## IGZO (space group #160), Ag at the Zn position (Ag_Zn), ordered model, charge +1
r²SCAN results
d(Ag–O) to the closest O atom: 2.00 Å
k_stretch(Ag–O) for the nearest O: 11.2 eV/Å²
distance between Ag and its 2nd closest neighboring O atom: 2.05 Å
Ag–O stretching force constant for the 2nd nearest O atom: 8.0 eV/Å²
interatomic distance r(Ag–O) to the 3rd through 5th closest O atoms: 2.18 Å
Ag–O stretching force constant for the 3rd to 5th nearest O atoms: 3.5 eV/Å²

## wurtzite zinc(II) oxide, Ag at the Zn position (Ag_Zn), charge -1
GGA-PBEsol results
d(Ag–O) to the closest O atom: 2.23 Å
interatomic distance r between Ag and its 2nd–4th closest O atoms: 2.28 Å